Within the study of adsorption in HSE06 (starting from r2SCAN's structures), intermetallic LuHfRu2 (110) (#225) is found to have an adsorption energy of H by HSE06 of -1.252 eV.